{"formula": "trigonal InAlPBi", "sg": "P3m1", "case": "cell parameters taken from InAlPSb", "xc": "SevenNet-l3i5 (machine-learned potential)", "G_VRH [GPa]": 16.99, "VRH Young's modulus [GPa]": 46.22, "elastic stiffness c11 [GPa]": 68.19, "elastic stiffness c12 [GPa]": 37.39, "elastic stiffness c13 [GPa]": 46.37, "elastic stiffness c33 [GPa]": 122.2}